First-principles data

Within HSE06, Mg_Ga defect near the interface between amorphous SiO2 and the amorphous InGaZnO4 beneath it (d_int = 2.7 Å (in a-InGaZnO4, from interface #1)) (remark: one site in one model; involves a charge at which the stack's own anions bond to each other; this method missed its lab check) is found to have a (+1/-1) charge transition level above the VBM of amorphous InGaZnO4 of 1.19 eV.